Calculated properties

PBEsol ΔSCF on r2SCAN+rVV10 geometries run on β-Si3N4(10-10) with 4.5 NH2 and 4.5 NH per nm², surface N atom (bonded to 3 H and Si; donating an H bond to F, donating an H bond to N; level with the adsorbate-free surface's top heavy atom) beside intact adsorbed WF6, coverage 0.76 per nm² (remark: its lab check passed, but had no case like this; a bond of the surface opens) finished: core-level N 1s binding energy (from the vacuum level of the adsorbate-free surface, calibrated to one measured line) = 404.53 eV, core-level N 1s binding-energy shift (relative to the substrate's own line) = 3.06 eV
B3LYP-D4/C-PCM run on second intermediate in Si–O bond cleavage of Si(OH)₃-OSi(OH)₃ (SiO₂ cluster model) by HF in water, 4 further explicit waters, etchant at 1 mol/L, associative path; at this point: adduct finished: Si-O distance (bond to the leaving group) = 1.887 Å, Si-F distance (new bond) = 1.695 Å, angle between the new bond and the bond to the leaving group = 180 degrees